Simulation summary

| compound | symmetry | method | result |
|---|---|---|---|
| intermetallic MgWRh₂ | #123 | r2SCAN | C13 129.7 GPa; C33 217.7 GPa; C44 123.2 GPa; ħω_p (directional average) 6.505 eV; in-plane Drude plasma frequency 6.288 eV; Drude plasma frequency for light polarized along c 6.919 eV |
| LaScAl2 | P4/mmm | PBEsol | C13 52.36 GPa; C33 106.1 GPa; C44 64.04 GPa; ħω_p (directional average) 3.691 eV; in-plane Drude plasma frequency 3.871 eV; Drude plasma frequency for light polarized along c 3.303 eV |
| intermetallic Ru₂Ni | #139 | PBEsol | C13 217.9 GPa; C33 390.7 GPa; C44 188.6 GPa; ħω_p (directional average) 6.711 eV; in-plane Drude plasma frequency 7.294 eV; Drude plasma frequency for light polarized along c 5.357 eV |
| Fe₆BGe₂ | #189 | PBEsol | C13 148.4 GPa; C33 246.6 GPa; C44 124.8 GPa; maximum local spin moment 2.272 μ_B; VRH Poisson's ratio 0.306; polycrystalline longitudinal sound velocity 6.204 km/s |
| CaLa2ZrO6 | R3 | PBEsol | C13 64.48 GPa; C33 124.1 GPa; C44 53.85 GPa; VRH Poisson's ratio 0.288; polycrystalline longitudinal sound velocity 5.715 km/s; transverse acoustic velocity vT in polycrystalline form 3.116 km/s |
| intermetallic Lu₂Ga | #139 | HSE06 | C13 44.18 GPa; C33 98.20 GPa; C44 58.45 GPa; VRH Poisson's ratio 0.212; polycrystalline longitudinal sound velocity 3.526 km/s; transverse acoustic velocity vT in polycrystalline form 2.131 km/s |
| Al₂B₄N₅As | #146 | PBEsol | C13 79.65 GPa; C33 317.4 GPa; C44 74.24 GPa; VRH Poisson's ratio 0.254; polycrystalline longitudinal sound velocity 9.857 km/s; transverse acoustic velocity vT in polycrystalline form 5.661 km/s |
| CsRbCd2P2 | P-3m1 | PBEsol | C13 10.16 GPa; C33 40.05 GPa; C44 13.82 GPa; VRH Poisson's ratio 0.239; polycrystalline longitudinal sound velocity 3.602 km/s; transverse acoustic velocity vT in polycrystalline form 2.110 km/s |